Computed values

BaCd2S3 (Immm), on the lattice of BaSr2S3 / r2SCAN / minimum optical phonon frequency ω_min at the Γ point (imaginary modes negative) -156.8 cm-1
Hg6SeTe5 (Pmm2, No. 25) / r2SCAN (remark: metallic, and in good metals electrons carry most of the heat; the lattice part leaves out scattering by electrons, so may be too high) / minimum optical phonon frequency ω_min at the Γ point (imaginary modes negative) 13.47 cm-1 / lattice thermal conductivity (κ_xx + κ_yy + κ_zz)/3 at 300 K 0.587 W/(m·K) / Tr(κ_L)/3 at 300 K with zero isotopic mass variance 0.588 W/(m·K)
PbZnCu2S2Se2 (Fmm2, No. 42) / optB88-vdW / minimum optical phonon frequency ω_min at the Γ point (imaginary modes negative) 56.58 cm-1
GaRhNb6 (Pm-3, No. 200) / PBEsol / minimum optical phonon frequency ω_min at the Γ point (imaginary modes negative) 100.5 cm-1
GdPt5Al2 (I4/mmm) / HSEsol / minimum optical phonon frequency ω_min at the Γ point (imaginary modes negative) 77.11 cm-1
Cu2BeCl4 (I-42m, No. 121) / HSE03 / minimum optical phonon frequency ω_min at the Γ point (imaginary modes negative) 58.58 cm-1
MnMg4Se2Te3 (Imm2, No. 44), on the lattice of Cd4MnSe2Te3 / r2SCAN / minimum optical phonon frequency ω_min at the Γ point (imaginary modes negative) 41.76 cm-1
PNSe (I212121, No. 24) / r2SCAN / minimum optical phonon frequency ω_min at the Γ point (imaginary modes negative) 63.14 cm-1 / mean high-frequency relative permittivity 5.399 / direction-averaged n(0) 2.324